Calculated properties

## RbNaI2O6 [Pm]
HSE06 results
mean Na-site bond distance (CN = 12): 3.176 Å